First-principles data

Formula & Space group & Case & Theory & E_surf [J m⁻²] \\
\hline
tetragonal MnS₂ & I4̄2d, no. 122 & (001) surface & r2SCAN+rVV10 & 0.1 \\